## Na2MgHgF6 (R3, #146), ordered R3 structure with 77% unlike-atom pairs
PET-MAD-S 1.6 (machine-learned potential) results
elastic Debye temperature: 302.2 K

## Ag7Al (Pmmm, #47)
DFT (PBEsol) results
elastic Debye temperature: 234.8 K

## CaPbTe2 (P4/mmm, #123)
r2SCAN meta-GGA results
elastic Debye temperature: 204.7 K

## MoAg7 (I4/mmm, #139)
DFT (PBEsol) results
remark: not the ground state
elastic Debye temperature: 240.9 K

## HfTa2Cu3Zn6 (Cmm2)
DFT (PBEsol) results
elastic Debye temperature: 307.3 K

## NiAgCu6 (Pmm2, #25)
EAM (force field) results
elastic Debye temperature: 245.5 K

## LiLuF4 (lithium lutetium fluoride) (P2/c, #13)
SevenNet-0+D3(BJ) (machine-learned potential) results
elastic Debye temperature: 267.8 K

## KGaPbS4 (I-4, #82)
DFT (PBEsol) results
elastic Debye temperature: 163.7 K

## MnNiTe (R3m, #160)
SevenNet-0 (machine-learned potential) results
elastic Debye temperature: 260.1 K

## HgAt2 (I-42d, #122)
HISS results
elastic Debye temperature: 68.95 K

## Ba2Se3 (P-1, #2)
DFT (PBEsol) results
elastic Debye temperature: 140.1 K

## PuPt (Pm-3m, #221)
MACE-MPA-0 (machine-learned potential) results
elastic Debye temperature: 122.1 K